DFT results

According to optB86b-vdW, BiBr2F (space group Cmcm, no. 63) has a heat of formation of -1.27 eV atom⁻¹.